DFT results

tetragonal WPtNi (P4/nmm) was studied in GAM, where its mean atomic volume equals 14.2 Å³ per atom.
Within PET-OMAD-S (machine-learned potential), orthorhombic La2PdPt (Amm2) (remark: doubtful: it relaxed to a cell whose proportions differ from the given one's by over 8%; without LO-TO splitting) is found to have a maximum zone-center phonon frequency (no LO-TO splitting) of 118 1/cm.